First-principles data

RuCo3Y2 (P63/mmc, hexagonal) | r2SCAN meta-GGA | product of resistivity and electron mean free path along the least favourable axis: 28.8 ×10⁻¹⁶ Ω m²
Pt14RhNb (P4/mmm, tetragonal) | r2SCAN meta-GGA | product of resistivity and electron mean free path along the least favourable axis: 8.60 ×10⁻¹⁶ Ω m² | spin polarisation of the current: -1 %